Relaxed structures from a DFT study of these cases:
- a Zn vacancy with added H near the interface of amorphous Al2O3 on ZnO(11-20)
- a Zn vacancy near the interface of amorphous Al2O3 on ZnO(11-20)

They can include metastable forms and reference structures, such as a clean host or a free molecule. Learned potentials proposed many of the starting structures, and made any amorphous part.

A periodic cell (Al50O139Zn63, net moment 2 μB), relaxed in HSE06:
252
Lattice="11.2082 0 0 0 10.4233 0 0 0 24.4161" pbc="T T T"
Zn 7.539 2.701 0.239
O 3.953 7.163 0.499
O 9.665 1.737 0.569
Zn 3.839 5.158 0.598
O 7.556 10.042 0.582
Zn 9.55 10.203 0.57
O 1.867 4.629 0.736
O 7.557 4.601 0.71
O 3.783 2.083 0.822
Zn 1.861 2.62 0.763
O 9.476 7.287 0.818
Zn 2.002 7.922 0.759
Zn 7.634 7.925 0.805
O 2.003 9.819 0.804
Zn 3.749 0.074 0.905
Zn 9.311 5.253 0.906
O 6.71 2.089 2.19
Zn 10.341 2.533 2.24
Zn 6.718 0.137 2.286
O 4.723 4.659 2.279
Zn 6.636 5.208 2.251
O 6.681 7.211 2.345
Zn 4.827 7.817 2.253
O 4.863 9.808 2.332
O 10.375 9.783 2.328
Zn 1.026 10.415 2.336
O 1.034 1.982 2.366
Zn 4.87 2.691 2.38
O 10.399 4.535 2.356
Zn 1.028 5.238 2.45
O 1.122 7.192 2.413
Zn 10.474 7.826 2.416
Zn 7.602 2.639 3.849
Zn 9.46 0 3.939
O 3.896 1.984 3.939
O 9.463 1.979 3.909
O 7.573 4.613 3.923
Zn 3.863 5.248 3.944
O 3.907 7.229 3.908
O 7.591 9.808 3.898
Zn 3.889 10.421 3.947
Zn 2.015 2.591 3.962
O 2.013 4.572 3.989
Zn 9.449 5.184 3.982
O 9.478 7.167 3.983
Zn 7.611 7.819 3.964
Zn 2.037 7.851 4.011
O 2.015 9.822 3.971
Zn 6.687 0.002 5.536
O 6.693 1.981 5.503
Zn 10.413 2.584 5.529
O 1.076 1.966 5.571
Zn 4.829 2.617 5.558
O 4.802 4.597 5.551
O 10.416 4.564 5.58
Zn 1.072 5.197 5.61
Zn 6.676 5.216 5.552
O 1.091 7.178 5.605
O 6.688 7.197 5.594
Zn 4.822 7.813 5.567
Zn 10.421 7.791 5.595
O 4.814 9.797 5.573
O 10.396 9.774 5.557
Zn 1.051 10.412 5.575
Zn 3.816 0.02 7.134
Zn 7.637 2.585 7.124
O 7.628 4.561 7.148
O 9.495 1.939 7.154
O 3.903 1.972 7.173
Zn 2.018 2.582 7.188
O 2.016 4.556 7.207
Zn 3.874 5.193 7.19
Zn 9.504 5.17 7.224
O 3.898 7.185 7.199
O 9.5 7.151 7.213
Zn 2.014 7.788 7.239
Zn 7.637 7.785 7.218
O 1.998 9.769 7.176
O 7.606 9.768 7.158
Zn 9.491 10.384 7.2
O 4.95 9.66 8.595
O 1.095 1.934 8.796
O 6.735 1.937 8.764
Zn 10.432 2.522 8.785
Zn 4.864 2.599 8.792
O 10.421 4.502 8.835
O 4.836 4.619 8.794
Zn 6.709 5.172 8.77
O 1.114 7.099 8.845
Zn 10.471 7.765 8.824
O 10.372 9.737 8.822
Zn 1.074 10.369 8.829
Zn 6.803 10.411 8.821
Zn 1.092 5.128 8.863
O 6.719 7.16 8.863
Zn 4.816 7.65 8.873
O 9.509 1.825 10.397
O 4.004 2.238 10.425
Zn 2.136 2.501 10.363
Zn 7.665 2.549 10.38
O 7.637 4.522 10.356
O 9.535 7.086 10.424
Zn 2.106 7.762 10.445
O 1.821 9.621 10.375
O 7.63 9.682 10.417
O 2.005 4.547 10.482
Zn 3.913 5.044 10.502
Zn 9.52 5.093 10.492
O 3.973 7.107 10.52
Zn 7.663 7.7 10.497
Zn 9.544 10.249 10.544
Zn 10.533 2.383 11.949
O 1.202 1.813 12.002
Zn 1.165 10.224 12.046
O 6.795 1.851 12.06
Zn 4.851 2.435 12.11
O 10.5 4.35 12.082
Zn 6.775 5.089 12.058
Zn 10.458 7.622 12.075
Zn 6.788 10.267 12.088
O 4.894 4.545 12.18
Zn 1.134 5.115 12.186
O 1.182 7.135 12.243
Zn 4.85 7.766 12.182
O 10.427 9.601 12.232
O 6.741 7.09 12.273
O 4.995 9.707 12.53
O 8.013 4.134 13.161
O 9.226 6.521 13.226
O 2.52 9.417 13.238
O 7.977 9.324 13.331
O 9.321 1.535 13.43
O 3.61 1.655 13.426
Al 7.773 2.45 13.44
Al 2.065 2.464 13.446
O 2.441 4.203 13.384
O 3.714 6.79 13.468
Al 7.864 7.579 13.611
Al 2.239 7.741 13.568
Al 9.669 4.827 13.658
Al 3.98 5.034 13.679
Al 9.595 9.949 13.924
Al 3.781 10.416 13.982
O 0.633 2.839 14.377
O 0.211 5.513 14.37
O 11.133 0.264 14.62
O 5.348 10.008 14.679
O 6.799 1.954 14.813
Al 10.425 1.95 14.846
O 9.947 8.34 14.841
O 4.905 4.164 14.897
O 9.545 3.68 15.073
O 1.364 8.079 15.118
Al 11.136 7.042 15.153
Al 1.314 4.301 15.336
Al 6.832 0.233 15.384
O 7.537 7.335 15.362
O 2.619 0.26 15.6
O 8.597 10.4 15.56
O 2.788 5.51 15.689
Al 1.048 9.827 15.661
Al 6.164 3.191 15.946
O 2.457 2.992 16.036
Al 3.789 4.101 16.321
O 6.875 4.837 16.259
O 4.998 7.665 16.339
Al 8.998 7.818 16.29
Al 6.342 6.509 16.442
O 10.192 1.831 16.613
O 10.303 6.659 16.65
Al 9.978 3.579 16.783
Al 3.189 1.502 16.872
O 4.701 2.618 16.933
O 0.343 4.392 16.874
Al 3.466 6.703 16.976
O 6.37 0.033 17.069
Al 9.523 0.21 17.096
O 11.166 9.747 17.193
O 7.304 2.728 17.34
O 4.551 5.333 17.503
Al 5.044 9.092 17.622
O 1.755 6.778 17.719
O 8.771 8.787 17.718
O 3.942 0.029 17.833
Al 7.434 4.544 17.917
Al 0.197 5.896 17.98
O 7.224 6.568 18.012
Al 7.055 1.241 18.215
O 9.198 4.417 18.154
O 2.161 1.548 18.446
O 3.886 7.873 18.401
O 8.711 0.739 18.613
Al 11.121 9.019 18.842
O 2.802 4.115 18.907
Al 7.616 8.074 18.874
Al 1.349 3.018 19.112
Al 4.519 4.474 19.068
O 10.722 7.295 19.125
Al 2.369 7.624 19.136
O 6.161 9.075 19.137
Al 2.854 0.097 19.19
O 6.275 4.142 19.236
O 1.65 9.214 19.303
O 10.888 2.376 19.365
O 0.412 4.735 19.405
Al 9.993 3.938 19.738
O 6.32 1.451 19.906
Al 9.71 1.253 20.083
O 10.412 9.94 20.18
O 8.671 2.767 20.312
Al 5.75 10.238 20.431
Al 6.997 3.111 20.513
O 2.2 6.623 20.484
O 8.177 7.719 20.496
Al 9.823 6.95 20.633
O 3.946 10.284 20.642
Al 2.33 4.786 20.674
O 4.203 4.721 20.801
O 1.771 3.023 20.888
O 9.496 5.225 20.894
O 6.895 4.357 21.799
O 11.048 7.63 21.759
O 6.659 9.636 21.823
Al 10.896 9.91 21.942
O 1.403 0.134 22.015
O 10.156 1.157 21.961
Al 5.309 5.062 22.106
O 5.48 6.82 22.139
Al 1.621 7.091 22.126
Al 7.118 7.768 22.102
Al 1.659 1.935 22.203
Al 3.162 10.094 22.318
O 1.836 5.271 22.363
Al 8.669 4.932 22.482
O 2.957 8.259 22.516
O 3.319 1.552 22.705
O 8.489 6.772 22.773
O 8.813 3.302 23.101
Al 10.134 2.251 23.358
Al 4.596 7.909 23.39
O 10.17 9.216 23.423
O 0.689 2.705 23.499
O 4.646 4.152 23.498
Al 10.231 7.361 23.535
O 6.135 1.558 23.616
O 10.322 5.325 23.584
O 4.531 9.794 23.559
Al 6.371 10.147 23.587
Al 4.566 2.377 23.655
Al 0.859 5.126 23.773
O 6.404 8.237 23.785
O 0.888 7.003 23.897

A periodic cell (Al50O139Zn63, charge -1, net moment 1 μB), relaxed in HSE06:
252
Lattice="11.2082 0 0 0 10.4233 0 0 0 24.4161" pbc="T T T"
Zn 7.548 2.699 0.25
O 3.956 7.165 0.491
O 9.665 1.739 0.563
Zn 3.846 5.161 0.6
O 7.558 10.048 0.573
Zn 9.551 10.204 0.57
O 1.871 4.634 0.729
O 7.559 4.611 0.689
O 3.788 2.085 0.812
Zn 1.867 2.626 0.761
O 9.48 7.294 0.812
Zn 2.008 7.926 0.763
Zn 7.636 7.936 0.81
O 2 9.826 0.778
Zn 3.746 0.076 0.907
Zn 9.312 5.262 0.91
O 6.721 2.091 2.171
Zn 10.347 2.533 2.24
Zn 6.644 5.207 2.248
Zn 6.721 0.137 2.291
O 10.404 4.536 2.345
O 4.732 4.658 2.269
O 6.688 7.21 2.338
Zn 4.833 7.818 2.266
O 4.868 9.808 2.313
O 10.379 9.784 2.316
Zn 1.031 10.413 2.329
O 1.038 1.982 2.354
Zn 4.878 2.69 2.379
O 1.125 7.193 2.403
Zn 10.477 7.829 2.421
Zn 1.032 5.24 2.453
O 3.9 1.979 3.918
O 9.467 1.974 3.897
Zn 7.604 2.629 3.852
O 7.579 4.605 3.909
O 3.913 7.217 3.901
O 2.018 9.814 3.946
O 7.599 9.803 3.883
Zn 9.466 10.416 3.945
Zn 2.025 2.584 3.959
O 2.02 4.566 3.978
Zn 3.874 5.24 3.951
Zn 9.452 5.181 3.984
O 9.482 7.163 3.975
Zn 2.046 7.844 4.014
Zn 7.61 7.817 3.974
Zn 3.895 10.414 3.956
O 6.699 1.961 5.486
Zn 10.422 2.575 5.524
O 4.809 4.565 5.537
O 4.815 9.784 5.54
O 10.42 9.768 5.539
O 1.081 1.955 5.554
Zn 4.828 2.58 5.566
O 10.423 4.555 5.567
Zn 1.083 5.185 5.613
Zn 6.676 5.198 5.553
O 1.092 7.164 5.59
O 6.692 7.177 5.586
Zn 4.823 7.815 5.59
Zn 10.425 7.787 5.6
Zn 1.081 10.399 5.578
Zn 6.68 10.396 5.552
O 9.504 1.931 7.138
Zn 7.633 2.55 7.124
O 7.634 4.532 7.135
O 7.643 9.754 7.133
O 3.905 1.934 7.161
Zn 2.041 2.546 7.179
O 2.022 4.524 7.197
Zn 3.888 5.173 7.192
Zn 9.499 5.158 7.215
O 3.896 7.141 7.183
O 9.502 7.135 7.205
Zn 2.038 7.778 7.227
Zn 7.626 7.785 7.227
O 2.013 9.753 7.164
Zn 9.492 10.372 7.189
Zn 3.904 10.36 7.255
O 4.911 9.671 8.694
O 1.098 1.914 8.785
O 6.741 1.903 8.751
Zn 4.865 2.526 8.785
Zn 10.437 2.505 8.768
O 10.425 4.486 8.821
O 4.847 4.56 8.771
Zn 1.096 5.119 8.841
Zn 6.698 5.152 8.757
O 1.119 7.085 8.824
Zn 10.482 7.76 8.811
O 10.38 9.727 8.804
Zn 1.097 10.343 8.811
Zn 6.675 10.331 8.796
O 6.731 7.118 8.856
Zn 4.827 7.782 8.858
Zn 2.115 2.505 10.347
Zn 7.659 2.52 10.348
O 7.641 4.499 10.349
O 9.515 1.821 10.388
O 3.986 2.344 10.442
O 9.544 7.072 10.416
Zn 2.139 7.75 10.413
O 1.714 9.576 10.4
O 7.644 9.669 10.411
O 1.987 4.549 10.477
Zn 3.922 4.999 10.464
Zn 9.518 5.082 10.468
O 3.976 7.064 10.499
Zn 7.667 7.696 10.46
Zn 9.538 10.242 10.509
Zn 10.524 2.39 11.932
O 1.19 1.813 11.997
O 6.79 1.843 12.049
Zn 6.784 5.095 12.035
Zn 6.768 10.249 12.044
Zn 4.859 2.447 12.11
O 10.493 4.355 12.081
Zn 10.461 7.625 12.054
Zn 4.843 7.748 12.132
Zn 1.122 10.222 12.06
O 4.906 4.555 12.181
Zn 1.133 5.124 12.171
O 10.38 9.598 12.244
O 1.175 7.133 12.253
O 6.747 7.098 12.271
O 4.981 9.692 12.535
O 8.005 4.137 13.166
O 9.226 6.537 13.243
O 2.498 9.431 13.248
O 9.319 1.544 13.43
O 3.607 1.66 13.424
Al 7.765 2.447 13.422
Al 2.063 2.471 13.424
O 2.442 4.212 13.389
O 7.92 9.36 13.394
O 3.717 6.8 13.47
Al 7.853 7.594 13.612
Al 2.239 7.746 13.56
Al 9.661 4.833 13.65
Al 3.988 5.042 13.662
Al 9.581 9.962 13.924
Al 3.78 10.417 13.963
O 0.644 2.84 14.378
O 0.209 5.511 14.369
O 11.13 0.27 14.615
O 5.328 10.007 14.69
O 6.8 1.943 14.802
Al 10.429 1.96 14.838
O 9.944 8.357 14.846
O 4.904 4.168 14.892
O 9.551 3.688 15.07
Al 11.126 7.046 15.131
O 1.359 8.078 15.116
Al 6.844 0.205 15.346
Al 1.321 4.308 15.324
O 7.54 7.339 15.371
O 2.613 0.265 15.608
Al 1.049 9.828 15.647
O 8.612 10.418 15.575
O 2.79 5.516 15.694
Al 6.165 3.183 15.931
O 2.457 3.002 16.051
Al 3.794 4.107 16.315
O 6.875 4.832 16.254
O 5.002 7.662 16.337
Al 9.004 7.829 16.29
Al 6.345 6.506 16.441
O 10.212 1.847 16.612
O 10.308 6.666 16.643
Al 9.989 3.593 16.773
Al 3.189 1.507 16.866
O 4.705 2.622 16.928
O 0.35 4.402 16.87
O 6.381 0.018 17.047
Al 3.468 6.707 16.97
Al 9.543 0.232 17.091
O 11.171 9.753 17.191
O 7.304 2.722 17.331
O 4.552 5.337 17.505
Al 5.052 9.1 17.603
O 1.76 6.782 17.721
O 8.779 8.779 17.729
O 3.954 0.039 17.832
Al 7.433 4.533 17.909
Al 0.202 5.902 17.971
O 7.219 6.559 18.016
O 9.199 4.415 18.149
Al 7.058 1.229 18.195
O 2.165 1.55 18.448
O 3.887 7.886 18.393
O 8.718 0.743 18.605
Al 11.118 9.018 18.834
O 2.804 4.118 18.91
Al 7.615 8.067 18.87
Al 1.353 3.021 19.108
Al 4.521 4.474 19.063
O 10.725 7.294 19.123
Al 2.374 7.63 19.132
O 6.164 9.076 19.128
Al 2.859 0.096 19.184
O 6.275 4.134 19.231
O 1.649 9.218 19.299
O 10.892 2.377 19.367
O 0.412 4.737 19.399
Al 9.996 3.94 19.732
O 6.327 1.445 19.893
Al 9.712 1.254 20.079
O 10.413 9.941 20.175
O 8.674 2.767 20.307
Al 5.753 10.235 20.422
Al 6.999 3.105 20.506
O 2.206 6.627 20.48
O 8.178 7.718 20.493
Al 9.824 6.95 20.631
O 3.95 10.283 20.637
Al 2.333 4.79 20.671
O 4.208 4.725 20.798
O 1.773 3.027 20.887
O 9.499 5.224 20.891
O 6.899 4.356 21.791
O 11.052 7.633 21.753
O 6.661 9.636 21.815
Al 10.899 9.912 21.937
O 1.406 0.136 22.008
O 10.158 1.157 21.955
Al 5.314 5.062 22.103
O 5.484 6.821 22.135
Al 1.624 7.096 22.123
Al 7.121 7.77 22.101
Al 1.663 1.936 22.199
Al 3.166 10.096 22.315
O 1.835 5.276 22.358
Al 8.674 4.932 22.483
O 2.963 8.261 22.507
O 3.324 1.554 22.694
O 8.495 6.774 22.765
O 8.819 3.301 23.092
Al 10.137 2.251 23.355
Al 4.6 7.911 23.389
O 10.17 9.219 23.415
O 0.692 2.699 23.494
O 4.648 4.154 23.49
Al 10.233 7.365 23.534
O 6.14 1.561 23.6
Al 4.571 2.378 23.648
O 10.325 5.329 23.581
O 4.535 9.796 23.552
Al 6.374 10.151 23.582
Al 0.862 5.137 23.773
O 6.409 8.239 23.779
O 0.893 7.011 23.891

A periodic cell (Al50O139Zn63, charge -2), relaxed in HSE06:
252
Lattice="11.2082 0 0 0 10.4233 0 0 0 24.4161" pbc="T T T"
Zn 7.523 2.721 0.256
O 3.941 7.182 0.497
O 9.664 1.755 0.575
Zn 3.833 5.181 0.602
O 7.55 10.065 0.559
Zn 9.542 10.221 0.571
O 7.546 4.635 0.693
O 1.862 4.654 0.736
O 3.779 2.106 0.82
Zn 1.859 2.649 0.773
O 9.469 7.308 0.813
Zn 1.994 7.944 0.76
Zn 7.625 7.946 0.796
O 1.989 9.845 0.776
Zn 3.735 0.097 0.911
Zn 9.304 5.275 0.913
O 6.723 2.105 2.17
Zn 10.346 2.546 2.249
Zn 1.026 0.003 2.334
Zn 6.723 0.147 2.284
O 10.401 4.549 2.344
O 4.73 4.672 2.264
Zn 6.64 5.226 2.258
O 6.686 7.228 2.336
Zn 4.83 7.833 2.262
O 4.87 9.822 2.299
O 10.376 9.795 2.312
O 1.037 1.994 2.363
Zn 4.88 2.707 2.379
O 1.121 7.21 2.406
Zn 10.472 7.841 2.42
Zn 1.028 5.258 2.461
Zn 3.898 0.001 3.944
O 3.905 1.988 3.912
O 9.473 1.981 3.904
Zn 7.611 2.636 3.856
O 7.585 4.612 3.904
O 3.914 7.225 3.891
O 2.023 9.823 3.939
O 7.608 9.811 3.867
Zn 9.472 -0.001 3.951
Zn 2.03 2.593 3.968
O 2.022 4.575 3.976
Zn 9.457 5.188 3.993
Zn 3.876 5.25 3.95
O 9.485 7.17 3.975
Zn 7.615 7.826 3.974
Zn 2.05 7.853 4.019
O 6.714 1.96 5.485
Zn 10.435 2.575 5.535
O 4.823 4.561 5.514
O 4.835 9.782 5.501
O 10.437 9.766 5.528
O 1.095 1.956 5.561
Zn 4.844 2.58 5.559
O 10.437 4.555 5.562
Zn 1.095 5.185 5.625
Zn 6.688 5.197 5.561
O 1.099 7.162 5.588
O 6.704 7.175 5.58
Zn 4.837 7.817 5.584
Zn 10.434 7.786 5.605
Zn 1.094 10.399 5.585
Zn 6.697 10.394 5.551
O 3.921 1.915 7.141
O 9.53 1.921 7.144
Zn 7.657 2.535 7.133
O 7.66 4.516 7.119
O 7.68 9.743 7.102
Zn 2.06 2.534 7.196
O 2.038 4.511 7.195
Zn 9.519 5.149 7.225
Zn 3.905 5.165 7.181
O 3.905 7.126 7.152
O 9.517 7.125 7.203
Zn 2.053 7.766 7.234
Zn 7.639 7.78 7.232
O 2.035 9.742 7.153
Zn 3.922 10.344 7.222
Zn 9.523 10.36 7.2
O 4.969 9.619 8.595
O 4.894 4.529 8.715
O 1.132 1.888 8.797
O 6.772 1.872 8.752
Zn 4.905 2.501 8.754
Zn 10.47 2.484 8.783
O 10.448 4.464 8.813
Zn 6.735 5.132 8.76
O 1.135 7.065 8.815
Zn 10.502 7.742 8.819
O 10.435 9.709 8.788
Zn 1.146 10.316 8.829
Zn 6.714 10.295 8.797
Zn 1.115 5.104 8.854
O 6.761 7.095 8.852
Zn 4.842 7.748 8.853
O 7.685 4.451 10.329
O 7.743 9.643 10.341
O 9.569 1.798 10.4
Zn 2.114 2.484 10.391
O 4.001 2.454 10.408
Zn 7.703 2.469 10.363
Zn 3.937 4.884 10.428
O 3.968 6.942 10.416
O 9.591 7.039 10.422
Zn 2.167 7.698 10.43
O 1.766 9.532 10.405
O 1.974 4.523 10.49
Zn 9.558 5.048 10.485
Zn 7.71 7.68 10.463
Zn 9.613 10.214 10.521
O 1.24 1.765 12.037
Zn 10.572 2.343 11.97
Zn 6.82 5.057 12.011
Zn 4.864 7.704 12.01
O 4.992 9.619 12.024
Zn 6.797 10.168 11.996
O 6.821 1.806 12.053
Zn 4.907 2.445 12.073
O 10.53 4.315 12.088
Zn 10.504 7.612 12.067
Zn 1.221 10.173 12.093
O 4.946 4.52 12.167
Zn 1.171 5.096 12.215
O 6.779 7.034 12.227
O 10.477 9.588 12.233
O 1.224 7.12 12.29
O 8.033 4.11 13.153
O 9.265 6.499 13.235
O 8.032 9.263 13.235
O 3.683 1.569 13.342
O 2.624 9.419 13.28
O 9.325 1.523 13.435
Al 7.773 2.426 13.437
O 2.485 4.146 13.398
O 3.763 6.771 13.436
Al 2.133 2.384 13.491
Al 4.167 10.276 13.451
Al 9.684 4.801 13.646
Al 4.017 5.017 13.628
Al 7.875 7.546 13.571
Al 2.303 7.75 13.602
Al 9.585 9.932 13.895
O 0.669 2.794 14.396
O 0.222 5.481 14.378
O 11.087 0.238 14.638
O 5.391 10.044 14.637
O 6.809 1.998 14.841
O 9.953 8.338 14.829
Al 10.437 1.928 14.853
O 4.893 4.177 14.905
O 9.565 3.669 15.068
Al 11.133 7.031 15.122
O 1.354 8.079 15.119
Al 1.309 4.287 15.342
O 7.543 7.317 15.337
Al 6.766 0.261 15.394
O 8.536 10.36 15.539
O 2.762 5.551 15.701
Al 0.976 9.821 15.728
O 2.377 0.324 15.925
Al 6.142 3.212 15.962
O 2.465 3.038 16.067
Al 3.781 4.157 16.321
O 6.849 4.855 16.265
Al 8.993 7.845 16.26
Al 6.339 6.538 16.428
O 5.002 7.693 16.354
O 10.131 1.816 16.618
O 10.29 6.666 16.634
Al 9.95 3.569 16.783
Al 3.133 1.538 16.937
O 0.32 4.376 16.889
O 4.684 2.706 17.015
Al 3.436 6.749 16.966
O 6.366 0.07 17.102
Al 9.439 0.195 17.085
O 11.047 9.716 17.224
O 7.292 2.757 17.363
O 4.509 5.382 17.527
Al 5.02 9.16 17.594
O 1.715 6.787 17.733
O 8.683 8.774 17.702
O 4.001 0.132 17.941
Al 7.405 4.576 17.924
Al 0.16 5.904 17.965
O 7.184 6.55 18.03
Al 7.023 1.274 18.232
O 9.174 4.432 18.152
O 3.813 7.961 18.356
O 2.148 1.597 18.549
O 8.673 0.74 18.63
O 2.754 4.159 18.937
Al 7.561 8.065 18.87
Al 11.075 9.037 18.865
Al 4.489 4.453 19.042
Al 1.309 3.061 19.14
O 10.675 7.314 19.129
Al 2.326 7.654 19.126
O 6.115 9.066 19.146
Al 2.829 0.117 19.215
O 6.25 4.159 19.248
O 1.603 9.243 19.322
O 10.852 2.4 19.381
O 0.36 4.766 19.413
Al 9.954 3.959 19.736
O 6.289 1.469 19.928
Al 9.674 1.272 20.08
O 10.37 9.958 20.209
O 8.636 2.782 20.32
Al 5.707 10.245 20.417
Al 6.963 3.127 20.518
O 2.195 6.66 20.49
O 8.14 7.724 20.497
Al 9.788 6.957 20.633
Al 2.328 4.822 20.681
O 3.913 10.287 20.679
O 4.193 4.723 20.794
O 1.722 3.08 20.921
O 9.45 5.236 20.901
O 6.873 4.374 21.809
O 11.021 7.613 21.763
O 6.631 9.652 21.815
O 1.376 0.169 22.033
O 10.137 1.196 21.974
Al 10.87 9.959 21.954
Al 5.286 5.081 22.099
O 5.451 6.84 22.139
Al 1.599 7.115 22.13
Al 7.092 7.788 22.096
Al 1.636 1.97 22.213
Al 3.134 10.118 22.337
O 1.84 5.306 22.375
Al 8.634 4.949 22.493
O 2.928 8.284 22.535
O 3.294 1.582 22.71
O 8.461 6.79 22.78
O 8.789 3.321 23.114
Al 10.119 2.285 23.37
Al 4.575 7.932 23.393
O 10.155 9.233 23.416
O 0.672 2.744 23.513
O 4.628 4.174 23.494
Al 10.217 7.374 23.53
O 6.118 1.58 23.606
O 10.308 5.34 23.581
O 4.514 9.818 23.56
Al 6.353 10.169 23.578
Al 4.552 2.4 23.652
Al 0.848 5.145 23.775
O 6.383 8.257 23.782
O 0.869 7.024 23.904
